Within LDA, Sr4CaBi2O2 in P4/mmm (remark: doubtful: it includes the strain energy of another functional's geometry) is found to have an energy of mixing from Sr5Bi2O2 and Ca5Bi2O2 in the P4/mmm structure of -13.24 meV/atom.

SrCa4Bi2O2 in Pmm2 was studied in LDA (remark: doubtful: it includes the strain energy of another functional's geometry), where its energy of mixing from Sr5Bi2O2 and Ca5Bi2O2 in the P4/mmm structure equals 10.88 meV/atom.